Computed values

- β-SiC, As substitutional on Si, q = +1, defect density 1×10²⁰ cm⁻³, without phonon-carrier scattering: HSE06 (partly with r2SCAN force constants) + T-matrix and Boltzmann transport (remark: the same calculation in r2SCAN missed its lab check on dopants that give free carriers; the defect's scattering is probably a little low) mean defect-induced phonon scattering rate at 2 THz 0.21 ns⁻¹, mean defect-induced phonon scattering rate at 3 THz 1.3 ns⁻¹, mean defect-induced phonon scattering rate at 4 THz 6.0 ns⁻¹, mean defect-induced phonon scattering rate at 6 THz 110 ns⁻¹, mean defect-induced phonon scattering rate at 8 THz 120 ns⁻¹, mean defect-induced phonon scattering rate at 12 THz 49 ns⁻¹
- ZnInGaO4 in R3m, #160, Mg substitutional on Zn, ordered host, 1×10²⁰ defects per cm³ in charge state 0: PBEsol (partly with r2SCAN force constants) + T-matrix and Boltzmann transport (remark: the same calculation in r2SCAN missed its lab check; the real, disordered material conducts heat much less well) mean defect-induced phonon scattering rate at 0.5 THz 0.0026 ns⁻¹, mean defect-induced phonon scattering rate at 1 THz 0.044 ns⁻¹, mean defect-induced phonon scattering rate at 1.5 THz 0.24 ns⁻¹, mean defect-induced phonon scattering rate at 2 THz 0.89 ns⁻¹, mean defect-induced phonon scattering rate at 3 THz 13 ns⁻¹, mean defect-induced phonon scattering rate at 4 THz 24 ns⁻¹
- Ge, substitutional Ta, 1 × 10^20 defects per cm^3, each with charge -1 and 2 unpaired electrons, no phonon scattering by free carriers: HSE06 (partly with r2SCAN force constants) + T-matrix and Boltzmann transport (remark: the same calculation in r2SCAN missed its lab check on dopants that give free carriers; leaves out scattering by the defect's spin or reorientation; from a small supercell, whose images affect the defect strongly) mean defect-induced phonon scattering rate at 0.5 THz 0.099 ns⁻¹, mean defect-induced phonon scattering rate at 1 THz 2.1 ns⁻¹, mean defect-induced phonon scattering rate at 1.5 THz 31 ns⁻¹, mean defect-induced phonon scattering rate at 2 THz 180 ns⁻¹, mean defect-induced phonon scattering rate at 3 THz 76 ns⁻¹, mean defect-induced phonon scattering rate at 4 THz 20 ns⁻¹
- AlN, K substitutional on Al, q = -2, defect density 1×10²⁰ cm⁻³, without phonon-carrier scattering: HSE06 (partly with r2SCAN force constants) + T-matrix and Boltzmann transport (remark: the same calculation in r2SCAN missed its lab check on dopants that give free carriers; the defect's scattering is probably a little low) mean defect-induced phonon scattering rate at 2 THz 2.1 ns⁻¹, mean defect-induced phonon scattering rate at 3 THz 33 ns⁻¹, mean defect-induced phonon scattering rate at 4 THz 410 ns⁻¹, mean defect-induced phonon scattering rate at 6 THz 130 ns⁻¹, mean defect-induced phonon scattering rate at 8 THz 120 ns⁻¹, mean defect-induced phonon scattering rate at 12 THz 130 ns⁻¹
- cubic diamond (C), substitutional Sb, q = +1, defect density 1×10²⁰ cm⁻³, without phonon-carrier scattering: PBEsol (partly with r2SCAN force constants) + T-matrix and Boltzmann transport (remark: the same calculation in r2SCAN missed its lab check on dopants that give free carriers; from a small supercell, whose images affect the defect strongly) mean defect-induced phonon scattering rate at 4 THz 9.9 ns⁻¹, mean defect-induced phonon scattering rate at 6 THz 690 ns⁻¹, mean defect-induced phonon scattering rate at 8 THz 220 ns⁻¹, mean defect-induced phonon scattering rate at 12 THz 72 ns⁻¹, mean defect-induced phonon scattering rate at 16 THz 120 ns⁻¹, mean defect-induced phonon scattering rate at 24 THz 100 ns⁻¹
- GaN, N vacancy, q = +1, defect density 1×10²⁰ cm⁻³, without phonon-carrier scattering: r2SCAN + T-matrix and Boltzmann transport (remark: this method missed its lab check on dopants that give free carriers; the defect's scattering is probably a little low; a lower structure may have been missed; this charge state may not be the stable one) mean defect-induced phonon scattering rate at 1 THz 0.16 ns⁻¹, mean defect-induced phonon scattering rate at 1.5 THz 1.2 ns⁻¹, mean defect-induced phonon scattering rate at 2 THz 9.2 ns⁻¹, mean defect-induced phonon scattering rate at 3 THz 160 ns⁻¹, mean defect-induced phonon scattering rate at 4 THz 42 ns⁻¹, mean defect-induced phonon scattering rate at 6 THz 65 ns⁻¹
- β-Ga2O3, P substitutional on O, P off-center from the threefold O site adjoining two tetrahedrally coordinated Ga, charge state +1, at 1×10²⁰ defects cm⁻³, excluding scattering by free carriers: PBEsol (partly with r2SCAN force constants) + T-matrix and Boltzmann transport (remark: the same calculation in r2SCAN missed its lab check on dopants that give free carriers; the defect's scattering is probably a little low; the longest shear waves are probably too slow) mean defect-induced phonon scattering rate at 1 THz 0.43 ns⁻¹
- beta-Si3N4, Ca substitutional on Si, q = -2, defect density 1×10²⁰ cm⁻³, without phonon-carrier scattering: HSE06 (partly with r2SCAN force constants) + T-matrix and Boltzmann transport (remark: the same calculation in r2SCAN missed its lab check on dopants that give free carriers; the defect's scattering is probably a little low; this method makes the pure crystal's conductivity far too high) mean defect-induced phonon scattering rate at 2 THz 9.3 ns⁻¹, mean defect-induced phonon scattering rate at 3 THz 260 ns⁻¹, mean defect-induced phonon scattering rate at 4 THz 200 ns⁻¹, mean defect-induced phonon scattering rate at 6 THz 260 ns⁻¹, mean defect-induced phonon scattering rate at 8 THz 210 ns⁻¹, mean defect-induced phonon scattering rate at 12 THz 170 ns⁻¹
- zinc-blende BP, H at an interstitial site, q = +1, defect density 1×10²⁰ cm⁻³, without phonon-carrier scattering: r2SCAN + T-matrix and Boltzmann transport (remark: this method missed its lab check on dopants that give free carriers; rough, as an atom is too loosely held to be harmonic; its structure depends on the supercell's size) mean defect-induced phonon scattering rate at 1.5 THz 0.061 ns⁻¹, mean defect-induced phonon scattering rate at 2 THz 0.22 ns⁻¹, mean defect-induced phonon scattering rate at 3 THz 2.6 ns⁻¹, mean defect-induced phonon scattering rate at 4 THz 16 ns⁻¹, mean defect-induced phonon scattering rate at 6 THz 83 ns⁻¹, mean defect-induced phonon scattering rate at 8 THz 56 ns⁻¹
- α-Al2O3, Na substitutional on Al, q = -2, defect density 1×10²⁰ cm⁻³, without phonon-carrier scattering: PBEsol (partly with r2SCAN force constants) + T-matrix and Boltzmann transport (remark: the same calculation in r2SCAN missed its lab check on dopants that give free carriers; the defect's scattering is probably a little low) mean defect-induced phonon scattering rate at 2 THz 0.42 ns⁻¹, mean defect-induced phonon scattering rate at 3 THz 2.2 ns⁻¹, mean defect-induced phonon scattering rate at 4 THz 7.7 ns⁻¹, mean defect-induced phonon scattering rate at 6 THz 78 ns⁻¹, mean defect-induced phonon scattering rate at 8 THz 110 ns⁻¹, mean defect-induced phonon scattering rate at 12 THz 150 ns⁻¹
- AlSb, O substitutional on Sb, 1×10²⁰ cm⁻³ defects in the -1 charge state, O displaced from the lattice site on relaxation, without phonon–carrier scattering: HSE06 (partly with r2SCAN force constants) + T-matrix and Boltzmann transport (remark: the same calculation in r2SCAN missed its lab check on dopants that give free carriers; the defect's scattering is probably a little low) mean defect-induced phonon scattering rate at 0.5 THz 1.2 ns⁻¹, mean defect-induced phonon scattering rate at 1 THz 50 ns⁻¹, mean defect-induced phonon scattering rate at 1.5 THz 71 ns⁻¹, mean defect-induced phonon scattering rate at 2 THz 69 ns⁻¹, mean defect-induced phonon scattering rate at 3 THz 110 ns⁻¹
- InAs, As vacancy, q = +1, defect density 1×10²⁰ cm⁻³, without phonon-carrier scattering: PBEsol (partly with r2SCAN force constants) + T-matrix and Boltzmann transport (remark: the same calculation in r2SCAN missed its lab check on dopants that give free carriers; the defect's scattering is probably a little low; the host's gap nearly or wholly closes in this functional; a lower structure may have been missed; this charge state may not be the stable one) mean defect-induced phonon scattering rate at 0.5 THz 1.2 ns⁻¹, mean defect-induced phonon scattering rate at 1 THz 140 ns⁻¹, mean defect-induced phonon scattering rate at 1.5 THz 69 ns⁻¹, mean defect-induced phonon scattering rate at 2 THz 66 ns⁻¹
- rutile GeO2 in P42/mnm, #136, Y substitutional on Ge, q = -1, defect density 1×10²⁰ cm⁻³, without phonon-carrier scattering: HSE06 (partly with r2SCAN force constants) + T-matrix and Boltzmann transport (remark: the same calculation in r2SCAN missed its lab check on dopants that give free carriers; the defect's scattering is probably a little low) mean defect-induced phonon scattering rate at 1.5 THz 47 ns⁻¹, mean defect-induced phonon scattering rate at 2 THz 9.2 ns⁻¹, mean defect-induced phonon scattering rate at 3 THz 13 ns⁻¹, mean defect-induced phonon scattering rate at 4 THz 88 ns⁻¹, mean defect-induced phonon scattering rate at 6 THz 100 ns⁻¹, mean defect-induced phonon scattering rate at 8 THz 130 ns⁻¹
- m-HfO2, Fe substitutional on Hf, 1 × 10^20 defects per cm^3, each with charge -1 and 5 unpaired electrons, no phonon scattering by free carriers: HSE06 (partly with r2SCAN force constants) + T-matrix and Boltzmann transport (remark: the same calculation in r2SCAN missed its lab check on dopants that give free carriers; the defect's scattering is probably a little low; leaves out scattering by the defect's spin or reorientation; the host's anharmonic force constants fit less well than usual) mean defect-induced phonon scattering rate at 1.5 THz 4.0 ns⁻¹, mean defect-induced phonon scattering rate at 2 THz 16 ns⁻¹, mean defect-induced phonon scattering rate at 3 THz 34 ns⁻¹, mean defect-induced phonon scattering rate at 4 THz 35 ns⁻¹, mean defect-induced phonon scattering rate at 6 THz 40 ns⁻¹, mean defect-induced phonon scattering rate at 8 THz 77 ns⁻¹
- zinc-blende AlP in F-43m, As on Al's site, neutral, 1e20 defects/cm³: HSE06 (partly with r2SCAN force constants) + T-matrix and Boltzmann transport (remark: the same calculation in r2SCAN missed its lab check; from a small supercell, whose images affect the defect strongly) mean defect-induced phonon scattering rate at 1 THz 1.5 ns⁻¹, mean defect-induced phonon scattering rate at 1.5 THz 11 ns⁻¹, mean defect-induced phonon scattering rate at 2 THz 87 ns⁻¹, mean defect-induced phonon scattering rate at 3 THz 220 ns⁻¹, mean defect-induced phonon scattering rate at 4 THz 130 ns⁻¹, mean defect-induced phonon scattering rate at 6 THz 66 ns⁻¹
- rutile SnO2 in P42/mnm, #136, Zn substitutional on Sn, q = -2, defect density 1×10²⁰ cm⁻³, without phonon-carrier scattering: HSE06 (partly with r2SCAN force constants) + T-matrix and Boltzmann transport (remark: the same calculation in r2SCAN missed its lab check on dopants that give free carriers; the defect's scattering is probably a little low; the change in the bonds probably reaches beyond the atoms calculated) mean defect-induced phonon scattering rate at 1.5 THz 0.81 ns⁻¹, mean defect-induced phonon scattering rate at 2 THz 2.5 ns⁻¹, mean defect-induced phonon scattering rate at 3 THz 16 ns⁻¹, mean defect-induced phonon scattering rate at 4 THz 36 ns⁻¹, mean defect-induced phonon scattering rate at 6 THz 59 ns⁻¹, mean defect-induced phonon scattering rate at 8 THz 84 ns⁻¹